Computed values

a collision-limit estimate on CCSD(T)//PBE0-D3(BJ) with Lindemann falloff run on gas-phase reaction Ru(CH3)Cp(CO)2 → Ru(CH3)(CO)2 + Cp (remark: not checked against measurements) finished: upper bound on the rate constant as log10(k/s⁻¹), 300 °C, 100 Pa N2 = -19.1
a collision-limit estimate on PBE0-D3(BJ) with Lindemann falloff run on gas-phase reaction Ta((CH3)3CN)(N(CH3)2)3 → Ta(CH3C(CH3)N)(N(CH3)2)3 + CH3 (remark: not checked against measurements) finished: upper bound on the rate constant as log10(k/s⁻¹), 300 °C, 100 Pa N2 = -6.1
a collision-limit estimate on CCSD(T)//PBE0-D3(BJ) with Lindemann falloff run on gas-phase reaction cyclo[CH(SiCl3)CHCHCHCH] → Cp + SiCl3 (remark: not checked against measurements) finished: upper bound on the rate constant as log10(k/s⁻¹), 300 °C, 100 Pa N2 = -9.3
a collision-limit estimate on ωB97M(2)//PBE0-D3(BJ) with Lindemann falloff run on the gas-phase reaction Ru(dmbd)(CO)3 → Ru(CO)3 + dmbd, dmbd: 2,3-dimethylbutadiene (remark: not checked against measurements) finished: upper bound on the rate constant as log10(k/s⁻¹), 300 °C, 100 Pa N2 = -7.9
a collision-limit estimate on ωB97M(2)//PBE0-D3(BJ) with Lindemann falloff run on gas-phase reaction Rh(MeCp)(chd) → Rh(cyclo[CH2CHCHCHCHCH])(MeCp) + H, chd: 1,3-cyclohexadiene (remark: not checked against measurements) finished: upper bound on the rate constant as log10(k/s⁻¹), 300 °C, 100 Pa N2 = -14.9
a collision-limit estimate on r2SCAN-D4//PBE0-D3(BJ) with Lindemann falloff run on gas-phase reaction AlH2(CH3) → AlH2 + CH3 (remark: not checked against measurements) finished: upper bound on the rate constant as log10(k/s⁻¹), 300 °C, 100 Pa N2 = -12.7
a collision-limit estimate on CCSD(T)//PBE0-D3(BJ) with Lindemann falloff run on gas-phase reaction NbCl4 → NbCl3 + Cl (remark: not checked against measurements) finished: upper bound on the rate constant as log10(k/s⁻¹), 300 °C, 100 Pa N2 = -19.1
a collision-limit estimate on ωB97M(2)//PBE0-D3(BJ) with Lindemann falloff run on gas-phase reaction Ir(acac)(cod) → Ir(cyclo[CH2CH2CHCHCH2CHCHCH])(acac) + H, acac: acetylacetonate, cod: 1,5-cyclooctadiene (remark: not checked against measurements) finished: upper bound on the rate constant as log10(k/s⁻¹), 300 °C, 100 Pa N2 = -17.4
a collision-limit estimate on ωB97M(2)//PBE0-D3(BJ) with Lindemann falloff run on the gas-phase reaction Ta(N(CH3)2)5 → Ta(N(CH3)2)4 + N(CH3)2 (remark: not checked against measurements) finished: upper bound on the rate constant as log10(k/s⁻¹), 300 °C, 100 Pa N2 = -5.9
a collision-limit estimate on ωB97M-V//PBE0-D3(BJ) with Lindemann falloff run on gas-phase reaction PtF5 → PtF4 + F (remark: not checked against measurements; unsure, as CCSD(T) disagrees; spin-orbit coupling is treated only roughly) finished: upper bound on the rate constant as log10(k/s⁻¹), 300 °C, 100 Pa N2 = 2.4
a collision-limit estimate on CCSD(T)//PBE0-D3(BJ) with Lindemann falloff run on gas-phase reaction Al(iPr-amd)I2 → Al(CH3CH(CH3)NC(CH3)NCHCH3)I2 + CH3, iPr-amd: N,N'-diisopropylacetamidinate (remark: not checked against measurements) finished: upper bound on the rate constant as log10(k/s⁻¹), 300 °C, 100 Pa N2 = -10.2
a collision-limit estimate on ωB97M(2)//PBE0-D3(BJ) with Lindemann falloff run on gas-phase reaction HfCp2Cl2 → HfCpCl2 + Cp (remark: not checked against measurements) finished: upper bound on the rate constant as log10(k/s⁻¹), 300 °C, 100 Pa N2 = -15.8
a collision-limit estimate on ωB97M(2)//PBE0-D3(BJ) with Lindemann falloff run on gas-phase reaction AlCl2F → AlCl2 + F (remark: not checked against measurements) finished: upper bound on the rate constant as log10(k/s⁻¹), 300 °C, 100 Pa N2 = -43.3
a collision-limit estimate on ωB97M(2)//PBE0-D3(BJ) with Lindemann falloff run on gas-phase reaction Ru(EtCp)(dmpd) → Ru(cyclo[C(CH2)CHCHCHCH])(dmpd) + CH3, dmpd: 2,4-dimethylpentadienyl (remark: not checked against measurements) finished: upper bound on the rate constant as log10(k/s⁻¹), 300 °C, 100 Pa N2 = -12.1
a collision-limit estimate on r2SCAN-D4//PBE0-D3(BJ) with Lindemann falloff run on gas-phase reaction Al(C2H5)2(hfac) → Al(C2H5)2 + hfac, hfac: hexafluoroacetylacetonate (remark: not checked against measurements) finished: upper bound on the rate constant as log10(k/s⁻¹), 300 °C, 100 Pa N2 = -30.2
a collision-limit estimate on PBE0-D3(BJ) with Lindemann falloff run on the gas-phase reaction Cu(hfac)(vtms) → Cu(hfac) + vtms, hfac: hexafluoroacetylacetonate, vtms: vinyltrimethylsilane, SiC5H12 (remark: not checked against measurements) finished: upper bound on the rate constant as log10(k/s⁻¹), 300 °C, 100 Pa N2 = 3.1